formula & space group & method & result \\
\hline
Ni3ZnGa2 & P4/mmm & DFT (r2SCAN) & states at the Fermi level per eV per atom of its element (Ni 3d) 0.58; states at the Fermi level per eV per atom of its element (Zn 3d) 0.011; states at the Fermi level per eV per atom of its element (Ga 4s) 0.048; states at the Fermi level per eV per atom of its element (Ga 4p) 0.25 \\
LaNi$_{10}$Zr & Pmmm, No. 47 & DFT (r2SCAN) & states at the Fermi level per eV per atom of its element (La 5d) 0.27; states at the Fermi level per eV per atom of its element (La 4f) 0.050; states at the Fermi level per eV per atom of its element (Zr 4d) 0.46; states at the Fermi level per eV per atom of its element (Ni 3d) 0.66 \\
Ta4Ir2N & Fd-3m & DFT (r2SCAN) & states at the Fermi level per eV per atom of its element (Ta 5d) 0.99; states at the Fermi level per eV per atom of its element (Ir 5d) 0.73; states at the Fermi level per eV per atom of its element (N 2p) 0.079 \\
In$_3$OY$_6$ & Cmc2$_1$, No. 36 & DFT (r2SCAN) & states at the Fermi level per eV per atom of its element (Y 4d) 0.67; states at the Fermi level per eV per atom of its element (In 5s) 0.022; states at the Fermi level per eV per atom of its element (In 5p) 0.19; states at the Fermi level per eV per atom of its element (O 2p) 0.023 \\
Mg$_7$Zr & P$\bar{6}$m2, No. 187 & DFT (r2SCAN) & states at the Fermi level per eV per atom of its element (Zr 4d) 2.00 \\
Ca$_2$GaGe$_4$Zn$_3$ & P$\bar{4}$m2, No. 115 & DFT (r2SCAN) & states at the Fermi level per eV per atom of its element (Ca 3d) 0.11; states at the Fermi level per eV per atom of its element (Zn 3d) 0.008; states at the Fermi level per eV per atom of its element (Ga 4s) 0.085; states at the Fermi level per eV per atom of its element (Ga 4p) 0.088; states at the Fermi level per eV per atom of its element (Ge 4s) 0.038; states at the Fermi level per eV per atom of its element (Ge 4p) 0.19 \\
Ba2Cu3O6 & Fmmm & DFT (r2SCAN) & states at the Fermi level per eV per atom of its element (Ba 5d) 0.097; states at the Fermi level per eV per atom of its element (Cu 3d) 0.72; states at the Fermi level per eV per atom of its element (O 2p) 0.59 \\
Cu$_2$PPd$_2$ & Ccc2, No. 37 & DFT (r2SCAN) & states at the Fermi level per eV per atom of its element (Pd 4d) 0.29; states at the Fermi level per eV per atom of its element (Cu 3d) 0.15; states at the Fermi level per eV per atom of its element (P 3p) 0.51 \\
HfPd$_4$Ti & C2/m, No. 12 & DFT (r2SCAN) & states at the Fermi level per eV per atom of its element (Hf 5d) 0.68; states at the Fermi level per eV per atom of its element (Ti 3d) 0.96; states at the Fermi level per eV per atom of its element (Pd 4d) 0.13 \\
Ir$_4$La$_2$NiSn$_3$ & P$\bar{4}$m2, No. 115 & DFT (r2SCAN) & states at the Fermi level per eV per atom of its element (La 5d) 0.48; states at the Fermi level per eV per atom of its element (La 4f) 0.078; states at the Fermi level per eV per atom of its element (Ni 3d) 1.05; states at the Fermi level per eV per atom of its element (Ir 5d) 0.40; states at the Fermi level per eV per atom of its element (Sn 5s) 0.058; states at the Fermi level per eV per atom of its element (Sn 5p) 0.28 \\
HfPd5 & C2/m & DFT (r2SCAN) & states at the Fermi level per eV per atom of its element (Hf 5d) 0.33; states at the Fermi level per eV per atom of its element (Pd 4d) 0.23 \\
NiPd4Se8 & R-3m & DFT (r2SCAN) & states at the Fermi level per eV per atom of its element (Ni 3d) 0.17; states at the Fermi level per eV per atom of its element (Pd 4d) 0.20; states at the Fermi level per eV per atom of its element (Se 4p) 0.22 \\
Ba$_3$O$_6$Ru & C2/m, No. 12 & DFT (r2SCAN) & states at the Fermi level per eV per atom of its element (Ba 5d) 0.089; states at the Fermi level per eV per atom of its element (Ru 4d) 1.89; states at the Fermi level per eV per atom of its element (O 2p) 0.41 \\
AgCoSe$_2$ & C2/m, No. 12 & DFT (r2SCAN) & states at the Fermi level per eV per atom of its element (Ag 4d) 0.005; states at the Fermi level per eV per atom of its element (Co 3d) 0.042; states at the Fermi level per eV per atom of its element (Se 4p) 0.059 \\
Al$_3$CaIr$_2$ & Cmcm, No. 63 & DFT (r2SCAN) & states at the Fermi level per eV per atom of its element (Ca 3d) 0.42; states at the Fermi level per eV per atom of its element (Ir 5d) 0.38; states at the Fermi level per eV per atom of its element (Al 3p) 0.30 \\
PRhTi & P$\bar{6}$2m, No. 189 & DFT (r2SCAN) & states at the Fermi level per eV per atom of its element (Ti 3d) 0.65; states at the Fermi level per eV per atom of its element (Rh 4d) 0.39; states at the Fermi level per eV per atom of its element (P 3p) 0.11 \\